Computed values

At the transition-state theory on rev-vdW-DF2//r2SCAN+rVV10 level, tris(acetylacetonato)ruthenium adsorbed on a full inhibitor layer of acetic acid (bound by AcOH + OH* → C2H3O2* + H2O; 0.7 per nm²) on methylated amorphous SiO2 with 2.8 × 10¹⁴ Si-CH3/cm² and 1.4 × 10¹⁴ OH/cm² (SiOCH model) (supercell area of 1.45 nm²) (remark: not checked against measurements; crowded by its periodic images; one patch of a glass that a learned potential made; the slab may have a lower form; with estimated vibrations) shows an Arrhenius desorption activation energy of the intact molecule at 250 °C of 0.86 eV, a common logarithm of k_des in s⁻¹ for the molecularly adsorbed species leaving intact at 150 °C of 9.0, a common logarithm of k_des in s⁻¹ for the molecularly adsorbed species leaving intact at 250 °C of 11.0 and a common logarithm of k_des in s⁻¹ for the molecularly adsorbed species leaving intact at 350 °C of 12.3.

According to transition-state theory on rev-vdW-DF2//r2SCAN+rVV10, tricarbonyl(trimethylenemethane)ruthenium adsorbed on a full inhibitor layer of trichloro(propyl)silane (bound by Si(nPr)Cl3 → SiC3H7Cl2* + Cl*; 1.7 per nm²), less one molecule per cell, on bare (100) face of TiN (supercell area of 1.78 nm²) (remark: not checked against measurements; its electronic state is in doubt; with estimated vibrations) has an Arrhenius desorption activation energy of the intact molecule at 250 °C of 1.00 eV, a common logarithm of k_des in s⁻¹ for the molecularly adsorbed species leaving intact at 150 °C of 7.4, a common logarithm of k_des in s⁻¹ for the molecularly adsorbed species leaving intact at 250 °C of 9.7 and a common logarithm of k_des in s⁻¹ for the molecularly adsorbed species leaving intact at 350 °C of 11.2.

At the transition-state theory on r2SCAN+rVV10 level, MoO2Cl2 adsorbed on a full inhibitor layer of acetic acid (bound by AcOH → C2H3O2* + ½ H2; 7.4 per nm²), less one molecule per cell, on bare W(110) surface (supercell area of 1.48 nm²) (remark: not checked against measurements; the inhibitors move aside, over an unknown barrier; with estimated vibrations) shows an Arrhenius desorption activation energy of the intact molecule at 400 °C of 1.47 eV, a log10 of the pre-exponential factor for molecular desorption in s⁻¹ at 400 °C of 18.0, a common logarithm of k_des in s⁻¹ for the molecularly adsorbed species leaving intact at 250 °C of 3.8, a common logarithm of k_des in s⁻¹ for the molecularly adsorbed species leaving intact at 400 °C of 7.0 and a common logarithm of k_des in s⁻¹ for the molecularly adsorbed species leaving intact at 550 °C of 9.0.

According to transition-state theory on rev-vdW-DF2//r2SCAN+rVV10, MoOF4 adsorbed on a full inhibitor layer of (dimethylamino)trimethylsilane (bound by SiMe3(NMe2) + H* → SiC3H9* + C2H7N; 2.7 per nm²), less one molecule per cell, on amorphous Al2O3 with 7.2 OH per nm² (1.11 nm² cell) (remark: not checked against measurements; one patch of a glass that a learned potential made; the slab has a lower form; with estimated vibrations) has an Arrhenius desorption activation energy of the intact molecule at 400 °C of 1.18 eV, a common logarithm of k_des in s⁻¹ for the molecularly adsorbed species leaving intact at 250 °C of 6.1, a common logarithm of k_des in s⁻¹ for the molecularly adsorbed species leaving intact at 400 °C of 8.7 and a common logarithm of k_des in s⁻¹ for the molecularly adsorbed species leaving intact at 550 °C of 10.3.

According to transition-state theory on optB88-vdW//r2SCAN+rVV10, butanethiol adsorbed on a-HfO2 (F coverage: 6.7 nm⁻²) (supercell area of 1.19 nm²) (remark: not checked against measurements; includes a rearrangement of the surface; one patch of a glass that a learned potential made; the slab has a lower form) has an Arrhenius desorption activation energy of the intact molecule at 250 °C of 1.27 eV, a common logarithm of k_des in s⁻¹ for the molecularly adsorbed species leaving intact at 150 °C of 2.9, a common logarithm of k_des in s⁻¹ for the molecularly adsorbed species leaving intact at 250 °C of 5.8, a common logarithm of k_des in s⁻¹ for the molecularly adsorbed species leaving intact at 350 °C of 7.7 and a common logarithm of k_des in s⁻¹ for the molecularly adsorbed species leaving intact at 450 °C of 9.1.

At the transition-state theory on r2SCAN+rVV10 level, tetrakis(dimethylamido)hafnium adsorbed on a full inhibitor layer of methanesulfonic acid (bound by MeSO3H → CH3SO3* + ½ H2; 5.7 per nm²), less one molecule per cell, on bare Ru(0001) (1.57 nm² cell) (remark: not checked against measurements; the inhibitors move aside, over an unknown barrier; with estimated vibrations) shows an Arrhenius desorption activation energy of the intact molecule at 250 °C of 1.46 eV, a log10 of the pre-exponential factor for molecular desorption in s⁻¹ at 250 °C of 23.6, a common logarithm of k_des in s⁻¹ for the molecularly adsorbed species leaving intact at 150 °C of 6.2, a common logarithm of k_des in s⁻¹ for the molecularly adsorbed species leaving intact at 250 °C of 9.5 and a common logarithm of k_des in s⁻¹ for the molecularly adsorbed species leaving intact at 350 °C of 11.8.

At the transition-state theory on HSE06-D3(BJ)//r2SCAN+rVV10 level, HfCl4 adsorbed on a full inhibitor layer of CF3COOH (bound by CF3COOH + NH2* → C2O2F3* + NH3; 3.4 per nm²) on amorphous Si3N4 with surface densities of 4.3 NH2 and 4.3 NH per nm² (supercell area of 1.16 nm²) (remark: not checked against measurements; one patch of a glass that a learned potential made; the slab has a lower form; with estimated vibrations) shows an Arrhenius desorption activation energy of the intact molecule at 250 °C of 1.03 eV, a common logarithm of k_des in s⁻¹ for the molecularly adsorbed species leaving intact at 150 °C of 6.5, a common logarithm of k_des in s⁻¹ for the molecularly adsorbed species leaving intact at 250 °C of 8.9 and a common logarithm of k_des in s⁻¹ for the molecularly adsorbed species leaving intact at 350 °C of 10.5.

At the transition-state theory on optB88-vdW//r2SCAN+rVV10 level, Mo(CO)6 adsorbed on bare Mo(110) (1.12 nm² cell) (remark: not checked against measurements; the adsorbed molecule has a nearly broken bond) shows an Arrhenius desorption activation energy of the intact molecule at 250 °C of 4.55 eV, a common logarithm of k_des in s⁻¹ for the molecularly adsorbed species leaving intact at 150 °C of -34.3, a common logarithm of k_des in s⁻¹ for the molecularly adsorbed species leaving intact at 250 °C of -23.9, a common logarithm of k_des in s⁻¹ for the molecularly adsorbed species leaving intact at 350 °C of -16.9 and a common logarithm of k_des in s⁻¹ for the molecularly adsorbed species leaving intact at 450 °C of -11.8.

At the transition-state theory on optB88-vdW//r2SCAN+rVV10 level, bis(ethylcyclopentadienyl)ruthenium adsorbed on a full inhibitor layer of (dimethylamino)trimethylsilane (bound by SiMe3(NMe2) + H* → SiC3H9* + C2H7N; 3.9 per nm²), less one molecule per cell, on amorphous Ta2O5 surface bearing 4.7 OH groups per nm² (supercell area of 1.27 nm²) (remark: not checked against measurements; crowded by its periodic images; one patch of a glass that a learned potential made; the slab has a lower form; with estimated vibrations) shows an Arrhenius desorption activation energy of the intact molecule at 250 °C of 0.89 eV, a common logarithm of k_des in s⁻¹ for the molecularly adsorbed species leaving intact at 150 °C of 7.6, a common logarithm of k_des in s⁻¹ for the molecularly adsorbed species leaving intact at 250 °C of 9.7 and a common logarithm of k_des in s⁻¹ for the molecularly adsorbed species leaving intact at 350 °C of 11.0.

At the transition-state theory on HSE06-D3(BJ)//r2SCAN+rVV10 level, pyridine adsorbed on amorphous TiO2 surface bearing 4.1 OH groups per nm² (supercell area of 1.46 nm²) (remark: not checked against measurements; one patch of a glass that a learned potential made) shows an Arrhenius desorption activation energy of the intact molecule at 250 °C of 1.30 eV, a common logarithm of k_des in s⁻¹ for the molecularly adsorbed species leaving intact at 150 °C of 1.6, a common logarithm of k_des in s⁻¹ for the molecularly adsorbed species leaving intact at 250 °C of 4.6, a common logarithm of k_des in s⁻¹ for the molecularly adsorbed species leaving intact at 350 °C of 6.6 and a common logarithm of k_des in s⁻¹ for the molecularly adsorbed species leaving intact at 450 °C of 8.0.

At the transition-state theory on optB88-vdW//r2SCAN+rVV10 level, methoxytrimethylsilane adsorbed on bare Cu(111) surface (supercell area of 0.88 nm²) (remark: not checked against measurements) shows an Arrhenius desorption activation energy of the intact molecule at 250 °C of 0.52 eV, a common logarithm of k_des in s⁻¹ for the molecularly adsorbed species leaving intact at 150 °C of 11.0, a common logarithm of k_des in s⁻¹ for the molecularly adsorbed species leaving intact at 250 °C of 12.2 and a common logarithm of k_des in s⁻¹ for the molecularly adsorbed species leaving intact at 350 °C of 13.0.